Calculated properties

When Cu2NiSiSe4 (space group Pmn21, No. 31) is calculated with r²SCAN, the density of states within about 0.4 eV of the Fermi level is 0.416 states/eV per atom, the spin polarisation near the Fermi level is -34.79 % and the largest spin moment on one atom is 1.059 μB. When PdCu6Al7 (space group P2/m, No. 10) is calculated with GGA-PBEsol, the density of states within about 0.4 eV of the Fermi level is 0.233 states/eV per atom. When Y7In2Se3 (space group C2/m) (-1.5% biaxial strain in the (001) plane) is calculated with DFT-LDA (remark: doubtful: the average over energy may be far from the value at the Fermi level itself, and can even change the other way), the density of states within about 0.4 eV of the Fermi level is 0.894 states/eV per atom. When Cu4SiGeTe6 (space group Cm) is calculated with r2SCAN+SOC, the density of states within about 0.4 eV of the Fermi level is 0.189 states/eV per atom.